Crystal, System, Functional, Remark, Lowest-formation-energy charge state with the Fermi level at the valence band edge of amorphous In2O3 [e], Stable defect charge for the Fermi level at the bottom of the conduction band of amorphous In2O3 [e]
Mg replacing In near the interface of an amorphous HfO2 layer on amorphous In2O3, "depth in a-In2O3 = 3.0 Å, relative to interface 1", hybrid DFT (HSE06), one site in one model; shallow levels aren't counted; includes a wider rearrangement of the stack, 1, -1